Simulation summary

crystal & case & method & remark & wave number (harmonic) [cm⁻¹] \\
\hline
α-cristobalite SiO2(101) with 2.4 OSiMe3 and 2.4 OH per nm² & gain peak (mostly the antisymmetric C-H stretch of CH3 bonded to Si) in the infrared difference spectrum (after less before, reacting groups only, field normal to the surface, 20 cm-1 line width) of the step O-H* + SiMe3(NMe2) → O-SiMe3* + HNMe2, 1.6 nm² cell & r²SCAN+rVV10 & such values missed their lab check in r2SCAN+rVV10; one of several forms of this termination; the product may have lower forms & 3089 \\